r²SCAN gives an In atom (bonded to 5 O; 3.98 Å from the defect) (the higher in shift of 2 such) at an O vacancy holding two H (charge 0; as two H on metals; the missing O was bonded to 3 In; nearest metals In at 2.0 Å, In at 2.4 Å, In at 2.5 Å, In at 2.6 Å and In at 3.1 Å) in amorphous multicomponent oxide with In, Ga and Zn cations in a mole ratio of 5:1:6 (remark: not checked against measurements; a learned potential made the glass; includes a lasting rearrangement of the glass; with the core hole its sign may differ) an initial-state In 1s core-level binding energy shift relative to the In average in the defect-free film of 0.56 eV and an initial-state chemical shift of the In 1s XPS binding energy from the same atom's defect-free value of 0.05 eV.

r²SCAN predicts that an In atom (bonded to 5 O; 3.74 Å from the defect) at an O vacancy holding one H (charge +1; as H on metal; the missing O was bonded to 3 In; nearest metals In at 1.9 Å, In at 2.3 Å, In at 2.4 Å, In at 3.4 Å and In at 4.0 Å) in In2O3 in the amorphous phase (remark: not checked against measurements; a learned potential made the glass; without the cell's charged background, about 0.2 eV higher per unit of positive charge; with the core hole its sign may differ) has an initial-state In 1s core-level binding energy shift relative to the In average in the defect-free film of -0.06 eV and an initial-state chemical shift of the In 1s XPS binding energy from the same atom's defect-free value of 0.17 eV.

r²SCAN predicts that an In atom (bonded to 5 O; 3.95 Å from the defect) at interstitial H (charge +1; as a hydroxyl; nearest metals Ga at 2.4 Å, Ga at 2.5 Å, Ga at 2.5 Å, Ga at 2.6 Å and Zn at 2.8 Å) in low-density a-InGaZnO4 (ρ = 5.24 g/cm³) (remark: not checked against measurements; a learned potential made the glass; without the cell's charged background, about 0.2 eV higher per unit of positive charge; with the core hole its sign may differ) has an initial-state In 1s core-level binding energy shift relative to the In average in the defect-free film of -0.30 eV and an initial-state chemical shift of the In 1s XPS binding energy from the same atom's defect-free value of 0.06 eV.

r²SCAN gives an In atom (bonded to 5 O; 3.98 Å from the defect) at an O vacancy holding one H (charge -1; as H on metal; the missing O was bonded to 3 In and 1 Ga; nearest metals Ga at 1.7 Å, In at 1.8 Å, In at 2.5 Å, Ga at 3.6 Å and Ga at 3.7 Å) in amorphous indium gallium oxide with an atomic In:Ga ratio of 1:1 (remark: not checked against measurements; a learned potential made the glass; metals trap two of the electrons, and in HSE06 such forms are almost never as stable as charge +1; without the cell's charged background, about 0.2 eV higher per unit of positive charge; with the core hole its sign may differ) an initial-state In 1s core-level binding energy shift relative to the In average in the defect-free film of 0.42 eV and an initial-state chemical shift of the In 1s XPS binding energy from the same atom's defect-free value of 0.02 eV.

r²SCAN predicts that an In atom (bonded to 6 O; 3.54 Å from the defect) at an O vacancy holding two H (charge 0; as two H on metals; the missing O was bonded to 1 Ga and 3 Zn; nearest metals Zn at 1.7 Å, Zn at 1.9 Å, Zn at 1.9 Å, Ga at 2.4 Å and In at 3.5 Å) in amorphous multicomponent oxide with In, Ga and Zn cations in a mole ratio of 1:2:1 (remark: not checked against measurements; a learned potential made the glass; includes a lasting rearrangement of the glass; with the core hole its sign may differ) has an initial-state In 1s core-level binding energy shift relative to the In average in the defect-free film of -0.94 eV and an initial-state chemical shift of the In 1s XPS binding energy from the same atom's defect-free value of -0.42 eV.

r²SCAN predicts that an In atom (bonded to 5 O; 2.60 Å from the defect) at interstitial H (charge +1; as a hydroxyl; nearest metals Zn at 2.2 Å, Ga at 2.5 Å, In at 2.6 Å, In at 2.9 Å and In at 2.9 Å) in amorphous multicomponent oxide with In, Ga and Zn cations in a mole ratio of 3:1:2 (remark: not checked against measurements; a learned potential made the glass; without the cell's charged background, about 0.2 eV higher per unit of positive charge; with the core hole its sign may differ) has an initial-state In 1s core-level binding energy shift relative to the In average in the defect-free film of 0.02 eV and an initial-state chemical shift of the In 1s XPS binding energy from the same atom's defect-free value of 0.18 eV.

r²SCAN predicts that an In atom (bonded to 5 O; 3.49 Å from the defect) at an O vacancy holding one H (charge -1; as H on metal; the missing O was bonded to 2 Ga and 1 Zn; nearest metals Ga at 1.7 Å, Ga at 1.9 Å, Zn at 2.4 Å, Ga at 2.6 Å and Ga at 3.7 Å) in amorphous multicomponent oxide with In, Ga and Zn cations in a mole ratio of 2:1:1 (remark: not checked against measurements; a learned potential made the glass; the structure isn't a minimum in HSE06; metals trap two of the electrons, and in HSE06 such forms are almost never as stable as charge +1; without the cell's charged background, about 0.2 eV higher per unit of positive charge; with the core hole its sign may differ) has an initial-state In 1s core-level binding energy shift relative to the In average in the defect-free film of 0.54 eV and an initial-state chemical shift of the In 1s XPS binding energy from the same atom's defect-free value of 0.08 eV.

r²SCAN gives an In atom (with a share of the trapped electrons; neighbours O at 2.06, 2.06, 2.12 and 2.23 Å; nearest metal Zn at 2.82 Å; 1.92 Å from the defect) at an O vacancy (charge 0; the missing O was bonded to 1 In and 3 Zn; nearest metals Zn at 1.5 Å, Zn at 1.7 Å, In at 1.9 Å, Zn at 2.5 Å and Zn at 3.6 Å) in amorphous In-Ga-Zn oxide (In:Ga:Zn = 1:1:4) (remark: not checked against measurements; a learned potential made the glass; with the core hole its sign may differ) an initial-state In 1s core-level binding energy shift relative to the In average in the defect-free film of 0.07 eV and an initial-state chemical shift of the In 1s XPS binding energy from the same atom's defect-free value of 0.48 eV.

r²SCAN predicts that an In atom (bonded to 5 O; 3.36 Å from the defect) at interstitial H (charge -1; as a hydroxyl; nearest metals Zn at 2.6 Å, In at 2.7 Å, In at 2.7 Å, Zn at 2.9 Å and In at 2.9 Å) in amorphous multicomponent oxide with In, Ga and Zn cations in a mole ratio of 2:1:2 (remark: not checked against measurements; a learned potential made the glass; it may ionize in a larger cell; metals trap two of the electrons, and in HSE06 such forms are almost never as stable as charge +1; without the cell's charged background, about 0.2 eV higher per unit of positive charge; with the core hole its sign may differ) has an initial-state In 1s core-level binding energy shift relative to the In average in the defect-free film of 0.25 eV and an initial-state chemical shift of the In 1s XPS binding energy from the same atom's defect-free value of 0.04 eV.

r²SCAN predicts that an In atom (bonded to 6 O; 2.67 Å from the defect) at interstitial H (charge -1; as a hydroxyl; nearest metals In at 2.5 Å, In at 2.7 Å, Ga at 2.8 Å, In at 2.8 Å and In at 2.9 Å) in amorphous multicomponent oxide with In, Ga and Zn cations in a mole ratio of 2:2:1 (remark: not checked against measurements; a learned potential made the glass; metals trap two of the electrons, and in HSE06 such forms are almost never as stable as charge +1; without the cell's charged background, about 0.2 eV higher per unit of positive charge; with the core hole its sign may differ) has an initial-state In 1s core-level binding energy shift relative to the In average in the defect-free film of 0.25 eV and an initial-state chemical shift of the In 1s XPS binding energy from the same atom's defect-free value of 0.18 eV.

r²SCAN gives an In atom (bonded to 5 O; 3.49 Å from the defect) at an O vacancy holding one H (charge +1; as H on metal; the missing O was bonded to 3 In and 1 Zn; nearest metals In at 2.1 Å, In at 2.3 Å, Zn at 2.4 Å, In at 2.7 Å and Zn at 3.1 Å) in amorphous In-Ga-Zn oxide (In:Ga:Zn = 4:2:3) (remark: not checked against measurements; a learned potential made the glass; without the cell's charged background, about 0.2 eV higher per unit of positive charge; with the core hole its sign may differ) an initial-state In 1s core-level binding energy shift relative to the In average in the defect-free film of 0.14 eV and an initial-state chemical shift of the In 1s XPS binding energy from the same atom's defect-free value of 0.04 eV.

r²SCAN gives an In atom (with a share of the trapped electrons; neighbours O at 2.08, 2.15 and 2.20 Å; nearest metal Ga at 2.75 Å; 1.77 Å from the defect) at an O vacancy (charge 0; the missing O was bonded to 1 In and 3 Ga; nearest metals In at 1.8 Å, Ga at 2.0 Å, Ga at 2.3 Å, Ga at 2.3 Å and Zn at 3.5 Å) in amorphous multicomponent oxide with In, Ga and Zn cations in a mole ratio of 2:3:1 (remark: not checked against measurements; a learned potential made the glass; with the core hole its sign may differ) an initial-state In 1s core-level binding energy shift relative to the In average in the defect-free film of -0.25 eV and an initial-state chemical shift of the In 1s XPS binding energy from the same atom's defect-free value of 0.07 eV.